First-principles data

am-InGaZnO4, O atom (bonded to 2 In and 1 Ga; 2.80 Å from the defect) at an O vacancy holding one H (charge -1; as H on metal; the missing O was bonded to 2 Ga and 1 Zn; nearest metals In at 2.0 Å, In at 2.1 Å, In at 2.4 Å, Ga at 2.8 Å and Ga at 3.5 Å) by DFT-r2SCAN (remark: not checked against measurements; a learned potential made the glass; it may ionize in a larger cell; metals trap two of the electrons, and in HSE06 such forms are almost never as stable as charge +1; without the cell's charged background, about 0.2 eV higher per unit of positive charge; with the core hole its sign may differ) → initial-state contribution to the O 1s binding energy shift from the average over O atoms in the defect-free film -0.32 eV, initial-state oxygen 1s core-electron binding energy minus that of the same atom without the defect -0.25 eV
a-In–Ga–Zn–O with cation ratio In:Ga:Zn = 1:2:1, O atom (bonded to 2 In and 1 Ga; to 1 In and 2 Ga without the defect; 1.98 Å from the defect) at an O vacancy (charge +2; the missing O was bonded to 1 In and 2 Ga; nearest metals In at 1.8 Å, Ga at 1.9 Å, Ga at 2.2 Å, Ga at 3.5 Å and Zn at 3.7 Å) by DFT-r2SCAN (remark: not checked against measurements; a learned potential made the glass; includes a lasting rearrangement of the glass; without the cell's charged background, about 0.2 eV higher per unit of positive charge; with the core hole its sign may differ) → initial-state contribution to the O 1s binding energy shift from the average over O atoms in the defect-free film 0.23 eV, initial-state oxygen 1s core-electron binding energy minus that of the same atom without the defect 0.03 eV
a-InGaO (In:Ga = 3:1), O atom (bonded to 3 In; to 4 In without the defect; 2.96 Å from the defect) at interstitial H (charge -1; as H on metal; nearest metals In at 1.8 Å, In at 2.0 Å, Ga at 2.4 Å, In at 2.9 Å and In at 3.5 Å) by DFT-r2SCAN (remark: not checked against measurements; a learned potential made the glass; usually not the lowest form at this charge; includes a lasting rearrangement of the glass; without the cell's charged background, about 0.2 eV higher per unit of positive charge; with the core hole its sign may differ) → initial-state contribution to the O 1s binding energy shift from the average over O atoms in the defect-free film -0.37 eV, initial-state oxygen 1s core-electron binding energy minus that of the same atom without the defect -0.07 eV
am-Ga2O3, O atom (bonded to 3 Ga; 3.00 Å from the defect) at an O vacancy holding one H (charge +1; as H on metal; the missing O was bonded to 3 Ga; nearest metals Ga at 1.8 Å, Ga at 2.0 Å, Ga at 2.9 Å, Ga at 3.0 Å and Ga at 3.4 Å) by DFT-r2SCAN (remark: not checked against measurements; a learned potential made the glass; without the cell's charged background, about 0.2 eV higher per unit of positive charge; with the core hole its sign may differ) → initial-state contribution to the O 1s binding energy shift from the average over O atoms in the defect-free film 0.02 eV, initial-state oxygen 1s core-electron binding energy minus that of the same atom without the defect 0.12 eV
a-In–Ga–Zn–O with cation ratio In:Ga:Zn = 3:1:1, O atom (bonded to 2 In, 1 Ga and 1 Zn; 3.76 Å from the defect) at interstitial H (charge +1; as a hydroxyl; nearest metals In at 2.6 Å, Zn at 2.7 Å, In at 2.7 Å, Ga at 2.7 Å and In at 2.8 Å) by DFT-r2SCAN (remark: not checked against measurements; a learned potential made the glass; without the cell's charged background, about 0.2 eV higher per unit of positive charge; with the core hole its sign may differ) → initial-state contribution to the O 1s binding energy shift from the average over O atoms in the defect-free film 0.47 eV, initial-state oxygen 1s core-electron binding energy minus that of the same atom without the defect 0.41 eV
a-InZnO (In:Zn = 1:1), O atom (neighbours Zn at 1.98 Å (which has 4 O), In at 2.14 Å (5 O), In at 2.15 Å (5 O), In at 2.22 Å (5 O); 2.43 Å from the defect) at an O vacancy holding one H (charge +1; as H on metal; the missing O was bonded to 4 In; nearest metals In at 2.1 Å, In at 2.1 Å, In at 2.4 Å, In at 2.5 Å and In at 3.6 Å) by DFT-r2SCAN (remark: not checked against measurements; a learned potential made the glass; without the cell's charged background, about 0.2 eV higher per unit of positive charge; with the core hole its sign may differ) → initial-state contribution to the O 1s binding energy shift from the average over O atoms in the defect-free film 0.09 eV, initial-state oxygen 1s core-electron binding energy minus that of the same atom without the defect 0.60 eV
a-GaZnO (Ga:Zn = 1:1), O atom (bonded to 2 Ga and 1 Zn; 3.62 Å from the defect) at an O vacancy holding one H (charge +1; as H on metal; the missing O was bonded to 2 Ga and 1 Zn; nearest metals Zn at 1.9 Å, Ga at 2.1 Å, Ga at 2.2 Å, Ga at 3.2 Å and Zn at 3.2 Å) by DFT-r2SCAN (remark: not checked against measurements; a learned potential made the glass; without the cell's charged background, about 0.2 eV higher per unit of positive charge; with the core hole its sign may differ) → initial-state contribution to the O 1s binding energy shift from the average over O atoms in the defect-free film 0.01 eV, initial-state oxygen 1s core-electron binding energy minus that of the same atom without the defect -0.14 eV
amorphous In-Ga-Zn oxide (In:Ga:Zn = 3:2:1), O atom (bonded to 3 In; 3.08 Å from the defect) at an O vacancy holding one H (charge +1; as H on metal; the missing O was bonded to 2 In, 1 Ga and 1 Zn; nearest metals Ga at 1.9 Å, Zn at 2.5 Å, In at 2.7 Å, In at 3.1 Å and In at 3.6 Å) by DFT-r2SCAN (remark: not checked against measurements; a learned potential made the glass; without the cell's charged background, about 0.2 eV higher per unit of positive charge; with the core hole its sign may differ) → initial-state contribution to the O 1s binding energy shift from the average over O atoms in the defect-free film -0.35 eV, initial-state oxygen 1s core-electron binding energy minus that of the same atom without the defect 0.16 eV
a-InGaO (In:Ga = 1:2), O atom (bonded to 2 In and 1 Ga; 2.60 Å from the defect) at an O vacancy (charge +2; the missing O was bonded to 4 In; nearest metals In at 2.0 Å, In at 2.2 Å, In at 2.5 Å, Ga at 3.2 Å and In at 3.5 Å) by DFT-r2SCAN (remark: not checked against measurements; a learned potential made the glass; includes a lasting rearrangement of the glass; without the cell's charged background, about 0.2 eV higher per unit of positive charge; with the core hole its sign may differ) → initial-state contribution to the O 1s binding energy shift from the average over O atoms in the defect-free film 0.33 eV, initial-state oxygen 1s core-electron binding energy minus that of the same atom without the defect 0.35 eV
a-In–Ga–Zn–O with cation ratio In:Ga:Zn = 3:1:2, O atom (bonded to 1 In and 2 Ga; 2.73 Å from the defect) at interstitial H (charge -1; as H on metal; nearest metals In at 1.7 Å, Ga at 1.9 Å, Zn at 2.9 Å, Ga at 3.0 Å and Ga at 3.2 Å) by DFT-r2SCAN (remark: not checked against measurements; a learned potential made the glass; usually not the lowest form at this charge; without the cell's charged background, about 0.2 eV higher per unit of positive charge; with the core hole its sign may differ) → initial-state contribution to the O 1s binding energy shift from the average over O atoms in the defect-free film 0.19 eV, initial-state oxygen 1s core-electron binding energy minus that of the same atom without the defect -0.18 eV
a-In–Ga–Zn–O with cation ratio In:Ga:Zn = 5:1:6, O atom (bonded to 1 In and 3 Zn; 1.61 Å from the defect) at interstitial H (charge -1; as a hydroxyl; nearest metals In at 2.2 Å, Zn at 2.4 Å, Zn at 2.5 Å, In at 2.5 Å and In at 2.9 Å) by DFT-r2SCAN (remark: not checked against measurements; a learned potential made the glass; metals trap two of the electrons, and in HSE06 such forms are almost never as stable as charge +1; includes a lasting rearrangement of the glass; without the cell's charged background, about 0.2 eV higher per unit of positive charge; with the core hole its sign may differ) → initial-state contribution to the O 1s binding energy shift from the average over O atoms in the defect-free film -0.18 eV, initial-state oxygen 1s core-electron binding energy minus that of the same atom without the defect 0.25 eV
a-In–Ga–Zn–O with cation ratio In:Ga:Zn = 2:1:1, O atom (bonded to 1 In, 1 Ga and 1 Zn; to 1 In, 1 Ga and 2 Zn without the defect; 1.82 Å from the defect) at an O vacancy (charge +2; the missing O was bonded to 2 In and 2 Zn; nearest metals Zn at 2.2 Å, Zn at 2.4 Å, In at 2.5 Å, In at 2.7 Å and Ga at 2.9 Å) by DFT-r2SCAN (remark: not checked against measurements; a learned potential made the glass; includes a lasting rearrangement of the glass; without the cell's charged background, about 0.2 eV higher per unit of positive charge; with the core hole its sign may differ) → initial-state contribution to the O 1s binding energy shift from the average over O atoms in the defect-free film -0.03 eV, initial-state oxygen 1s core-electron binding energy minus that of the same atom without the defect 0.17 eV
a-InGaO (In:Ga = 1:5), O atom (bonded to 1 In and 2 Ga; 2.74 Å from the defect) at an O vacancy (charge 0; the missing O was bonded to 3 Ga; nearest metals Ga at 1.4 Å, Ga at 1.5 Å, Ga at 2.3 Å, Ga at 2.7 Å and Ga at 3.4 Å) by DFT-r2SCAN (remark: not checked against measurements; a learned potential made the glass; includes a lasting rearrangement of the glass; with the core hole its sign may differ) → initial-state contribution to the O 1s binding energy shift from the average over O atoms in the defect-free film -0.21 eV, initial-state oxygen 1s core-electron binding energy minus that of the same atom without the defect -0.10 eV
a-In–Ga–Zn–O with cation ratio In:Ga:Zn = 1:1:4, O atom (bonded to 1 In, 1 Ga and 1 Zn; 3.01 Å from the defect) at an O vacancy (charge +2; the missing O was bonded to 1 In, 1 Ga and 1 Zn; nearest metals In at 2.2 Å, Zn at 2.3 Å, Ga at 2.8 Å, Zn at 3.1 Å and Zn at 3.4 Å) by DFT-r2SCAN (remark: not checked against measurements; a learned potential made the glass; without the cell's charged background, about 0.2 eV higher per unit of positive charge; with the core hole its sign may differ) → initial-state contribution to the O 1s binding energy shift from the average over O atoms in the defect-free film -0.50 eV, initial-state oxygen 1s core-electron binding energy minus that of the same atom without the defect -0.17 eV
amorphous In-Ga-Zn oxide (In:Ga:Zn = 1:1:2), O atom (bonded to 2 In and 1 Zn; 3.76 Å from the defect) at interstitial H (charge +1; as a hydroxyl; nearest metals Ga at 2.3 Å, Zn at 2.4 Å, Ga at 2.7 Å, Zn at 2.9 Å and Ga at 3.6 Å) by DFT-r2SCAN (remark: not checked against measurements; a learned potential made the glass; without the cell's charged background, about 0.2 eV higher per unit of positive charge; with the core hole its sign may differ) → initial-state contribution to the O 1s binding energy shift from the average over O atoms in the defect-free film -0.97 eV, initial-state oxygen 1s core-electron binding energy minus that of the same atom without the defect -0.13 eV